Simulation summary

When the gas-phase ion-pair formation e⁻ + RuH(hfac)(CO)2 → RuH(CO)2⁺ + hfac⁻ + e⁻ (hfac: hexafluoroacetylacetonato) is calculated with ωB97M-V//ωB97X-D3(BJ) (remark: not checked against measurements), the thermodynamic energy threshold E_thr at 0 K is 8.02 eV.
When one NH3 molecule on free-standing monolayer h-BN with a 13-atom hole (the three rings about one B) whose 9 rim atoms each carry one H is calculated with r2SCAN+rVV10 (remark: r2SCAN+rVV10 missed its lab check on the few such cases measured; only a gas that has settled in a well meets a barrier), the ΔE (free gas → permeation TS) is -0.285 eV.
When a Rh-on-Ti substitution in rutile (titanium dioxide) (net spin 3 μB at charge +2 and 2 μB at charge +1) is calculated with HISS (remark: depends on the cell's size; such values missed their lab check), the Eem^vert (e⁻ capture, initial q = +2) is 2.60 eV.
When a surface Hf atom (bonded to 5 O, and to O of the adsorbate; 1.4 Å below the adsorbate-free surface's top heavy atom) beside reacted CoCp(CO)2 (turned into C7H7CoNO2 (with NH2 from the slab, on Hf)) on aminated monoclinic HfO2(001) with 3.8 × 10¹⁴ cm⁻² bridging NH2 and 3.8 × 10¹⁴ cm⁻² bridging OH (coverage 0.95 per nm²) is calculated with HSE06 ΔSCF on r2SCAN+rVV10 geometries (remark: its lab check passed, but had no case like this; the surface is metastable, as it has a lower form; other products may be lower; less sure, as electrons probably drifted into a level that the hole pulls down; less sure for a transition metal in a compound), the Hf 4f7/2 core-level shift with respect to the substrate line is 0.01 eV.
When a T-phase (P4mm) BaTiO3 (001) layer between two grounded Pt (001) contacts (17 cation planes thick, ending in BaO, fcc Pt strained to fit the film, abrupt single-domain model, with Sr in place of all the outermost cations at its top interface, polarized toward the top interface, at the interface that the polarization points toward) is calculated with r2SCAN+rVV10 (remark: not checked against measurements), the areal density of contacts between strontium in the film and platinum in the electrode is 6.4 per nm², the minimum d(Sr–Pt) across the interface (film Sr, electrode Pt) is 2.97 Å and the average Sr(film)–Pt(electrode) contact distance is 2.97 Å.
When 1,3-CHD* on Ru(0001) precovered with 2.0 CH2CHCHCH2 nm⁻² (1.02 nm² cell, chd: 1,3-cyclohexadiene) is calculated with optB88-vdW//rev-vdW-DF2 (remark: the same calculation in rev-vdW-DF2 missed its lab check on clean surfaces), the adsorption energy E_ads (negative = bound) is -1.93 eV and the weakening of adsorption relative to the clean surface (positive if weaker) is 0.36 eV.
When a Cu-on-La substitution in hexagonal lanthanum oxide (P-3m1) (charge 0) is calculated with r2SCAN, the average partial charge from Bader analysis of 4 oxygen atoms 2.0 Å away from the defect center is -1.21 e, the net Bader charge of one oxygen atom located 2.9 Å from the centre of the defect is -1.33 e, the average partial charge from Bader analysis of 2 oxygen atoms 3.4 Å away from the defect center is -1.41 e, the average partial charge from Bader analysis of 4 lanthanum atoms 3.6 Å away from the defect center is 2.09 e, the net Bader charge of one lanthanum atom located 3.7 Å from the centre of the defect is 2.12 e and the net Bader charge of one oxygen atom located 3.9 Å from the centre of the defect is -1.37 e.
When the dissociation of adsorbed cyclopentadienylaluminium dichloride into adsorbed AlCpCl and an adsorbed Cl atom on the (110) surface of Al/Ru-terminated RuAl is calculated with r2SCAN+rVV10//rev-vdW-DF2 (remark: this method puts whole depositions too far uphill; an adsorbate's ring lies on the surface, and has nearly left its metal; the slab's lower magnetic state isn't used), the ΔE_rxn (species adsorbed separately) is 0.37 eV.
When the band of the O-H stretch of weakly hydrogen-bonded OH bonded to two Al (the lower in wavenumber of 2 such; one mode per cell) at the reacting site before the step O-SiMe3* + AlMe3 → O-AlMe2* + SiMe4 (earlier: SiMe3(NMe2) binds at O-H and loses NMe2 as HNMe2) on OH-terminated α-Al2O3(0001) with 15.3 bridging OH nm⁻² (1.4 nm² cell) is calculated with rev-vdW-DF2, the average length of the stretching bonds is 0.968 Å.
When the reaction HfH* + F* + SiH4(g) → HfH2* + SiH3F(g) at a top Hf atom (originally bonded to 6 F) on (-111) HfF4 surface (1.78 nm² cell) is calculated with ωB97M-V//r2SCAN+rVV10 (remark: not checked against measurements), the energy change on ligand uptake is 1.01 eV.
When a Nb-on-In substitution in cubic indium phosphide (F-43m) (charge +2) is calculated with r2SCAN, the average partial charge from Bader analysis of 4 phosphorus atoms 2.4 Å away from the defect center is -0.93 e and the average partial charge from Bader analysis of 12 indium atoms 4.2 Å away from the defect center is 0.83 e.
When Ti2AlC (P6_3/mmc) (MAX-phase structure, in tension along [0001], other stresses relaxed) is calculated with r2SCAN, the lateral strain ε_lat normal to the plane containing the load axis and [2-1-10] at 1% longitudinal tensile strain is -0.1 %, the lateral strain ε_lat normal to the plane containing the load axis and [2-1-10] at 2.5% longitudinal tensile strain is -0.4 %, the lateral strain ε_lat normal to the plane containing the load axis and [2-1-10] at 5% longitudinal tensile strain is -0.6 %, the lateral strain ε_lat normal to the plane containing the load axis and [2-1-10] at 7.5% longitudinal tensile strain is -0.9 %, the lateral strain ε_lat normal to the plane containing the load axis and [2-1-10] at 10% longitudinal tensile strain is -1.2 % and the lateral strain ε_lat normal to the plane containing the load axis and [2-1-10] at 12.5% longitudinal tensile strain is -1.6 %.